* LaZr4N5 (I4/m): r²SCAN formation energy -1.74 eV/atom